DFT results

PBEsol+DMFT predicts that trigonal CoAu₃Al₄ in P-3m1, #164 has a long-time d-shell moment in the paramagnet (maximum over sites) of 0.135 Bohr magnetons, a largest instantaneous d-shell magnetic moment of 1.321 Bohr magnetons and a quasiparticle mass renormalization of 1.137. PBEsol+DMFT gives tetragonal FePd₆Au in P4/mmm, #123 (using the FePd₆Ni cell parameters) a long-time d-shell moment in the paramagnet (maximum over sites) of 3.003 Bohr magnetons and a largest instantaneous d-shell magnetic moment of 3.117 Bohr magnetons. PBEsol+DMFT gives CrPt6Cu in Fm-3m (at 2 GPa) a long-time d-shell moment in the paramagnet (maximum over sites) of 3.395 Bohr magnetons and a largest instantaneous d-shell magnetic moment of 3.667 Bohr magnetons. PBEsol+DMFT predicts that cubic titanous fluoride has a long-time d-shell moment in the paramagnet (maximum over sites) of 0.971 Bohr magnetons and a largest instantaneous d-shell magnetic moment of 1.210 Bohr magnetons. PBEsol+DMFT predicts that tetragonal Ti₃Ni in I4/mmm, #139 has a long-time d-shell moment in the paramagnet (maximum over sites) of 0.247 Bohr magnetons, a largest instantaneous d-shell magnetic moment of 1.687 Bohr magnetons and a quasiparticle mass renormalization of 1.277. PBEsol+DMFT gives rhombohedral Cr₃MnSe₈ in R-3m, #166 ((0001) biaxial strain, ε = -3%) a long-time d-shell moment in the paramagnet (maximum over sites) of 2.960 Bohr magnetons and a largest instantaneous d-shell magnetic moment of 3.237 Bohr magnetons. PBEsol+DMFT gives 2H-CuAlO2 in P63/mmc (+0.5% biaxial strain in the (10-10) plane) a long-time d-shell moment in the paramagnet (maximum over sites) of 0.000 Bohr magnetons and a largest instantaneous d-shell magnetic moment of 0.360 Bohr magnetons. PBEsol+DMFT gives tetragonal Hg₅CrNi₂O₈ in P4/mmm, #123 a long-time d-shell moment in the paramagnet (maximum over sites) of 2.916 Bohr magnetons and a largest instantaneous d-shell magnetic moment of 3.049 Bohr magnetons. PBEsol+DMFT predicts that Fe3NiSi4 in R3 (at 5 GPa) has a long-time d-shell moment in the paramagnet (maximum over sites) of 0.392 Bohr magnetons, a largest instantaneous d-shell magnetic moment of 1.630 Bohr magnetons and a quasiparticle mass renormalization of 1.499. PBEsol+DMFT gives tetragonal VCuCd₂ in P4/mmm, #123 (remark: not the ground state) a long-time d-shell moment in the paramagnet (maximum over sites) of 3.512 Bohr magnetons and a largest instantaneous d-shell magnetic moment of 3.719 Bohr magnetons. PBEsol+DMFT predicts that Ca2CoZn2 in Immm has a long-time d-shell moment in the paramagnet (maximum over sites) of 0.318 Bohr magnetons, a largest instantaneous d-shell magnetic moment of 1.328 Bohr magnetons and a quasiparticle mass renormalization of 1.371. PBEsol+DMFT predicts that orthorhombic WMn₂GaB₄ in Pmmm, #47 has a long-time d-shell moment in the paramagnet (maximum over sites) of 1.059 Bohr magnetons, a largest instantaneous d-shell magnetic moment of 2.143 Bohr magnetons and a quasiparticle mass renormalization of 2.554. PBEsol+DMFT gives TiSe in P-6m2 (on the lattice of ZrSe) a long-time d-shell moment in the paramagnet (maximum over sites) of 0.145 Bohr magnetons, a largest instantaneous d-shell magnetic moment of 1.646 Bohr magnetons and a quasiparticle mass renormalization of 1.316. PBEsol+DMFT predicts that hexagonal W₂MoCrN₄ in P-6, #174 has a long-time d-shell moment in the paramagnet (maximum over sites) of 0.946 Bohr magnetons, a largest instantaneous d-shell magnetic moment of 2.163 Bohr magnetons and a quasiparticle mass renormalization of 1.466. PBEsol+DMFT gives cubic TiMnCo₄ in F-43m, #216 ((001) plane strained biaxially by +3%, remaining dimensions unchanged) a long-time d-shell moment in the paramagnet (maximum over sites) of 3.663 Bohr magnetons and a largest instantaneous d-shell magnetic moment of 3.798 Bohr magnetons. PBEsol+DMFT predicts that tetragonal ZrNbFe₂Ir₂Ga₂ in P-4m2, #115 has a long-time d-shell moment in the paramagnet (maximum over sites) of 0.721 Bohr magnetons, a largest instantaneous d-shell magnetic moment of 1.824 Bohr magnetons and a quasiparticle mass renormalization of 2.090.